First-principles data

Pt₃SSe₅ [Cm, #8] was studied in r2SCAN+D3(BJ) (remark: doubtful: the average over energy may be far from the value at the Fermi level itself, and can even change the other way), where its density of states within about 0.4 eV of the Fermi energy equals 0.165 states/eV per atom. Within r2SCAN, a sheet of NbS2I2 is found to have an electron affinity of 4.01 eV. The (100) facet of D022 titanium trialuminide [I4/mmm, #139] (3.8 Å film) was studied in PET-OMAD-S (machine-learned potential), where its surface energy σ equals 1.83 J/m2. The (100) facet of CuBiOTe [P4/nmm, #129] (6.1 Å film) was studied in PET-OMAD-S (machine-learned potential), where its surface energy σ equals 0.50 J/m2. The (010) facet of ZrTiC₂ [Pmmn, #59] (6.8 Å film) was studied in PBEsol, where its work function Φ equals 4.16 eV. SnGeO4 [P21/c] was studied in PBE+D3(BJ) (remark: doubtful: it includes the strain energy of another functional's geometry), where its formation energy per atom equals -1.70 eV per atom. Within PBE+D3(BJ), Ge substituting for Ga (site 2 of 2) in InGa2Al3P6 [Pm] (1 in 4) (remark: doubtful: it includes the strain energy of another functional's geometry) is found to have a ΔE_sub of 1.48 eV. A substitutional mercury impurity at the aluminum site (next to 6 Al and 6 Ti) in TiNbAlC [P-6m2, #187] (1 in 8) was studied in AM05, where its density of states within about 0.4 eV of the Fermi energy equals 0.350 states/eV per atom.